Computed values

YAG (YAG), V_Y
functional: r²SCAN with HSE06 band edges
photoluminescence linewidth at 300 K for recombination of a conduction-band electron with the defect in charge state -2: 0.74 eV